Computed values

Within r²SCAN+SOC, MoNbN (space group P4/nmm) is found to have a theoretical energy gap of 0.00 eV.
Within HISS, the (100) face of MgB2S4 (space group I4/m) (d_slab = 13.5 Å) is found to have a theoretical energy gap of 3.71 eV.